DFT results

formula	case	functional	remark	electron work function [eV]
ReMoSe3S	sheet	PBE+SOC	doubtful	4.39